Calculated properties

Q: What does PBE give for a (111)-oriented L12 FeNi3 surface (8.2 Å slab) (remark: doubtful)?
A: The density of states within about 0.2 eV of the Fermi energy is 0.857 states/eV per atom and the spin polarization P close to the Fermi level is -68.54 %.